Computed values

[PBEsol] Si: silicon with 1 N and 2 O added, and 2 Si removed, in charge state −1, structure 66dc7c: energy from the start = -0.47 eV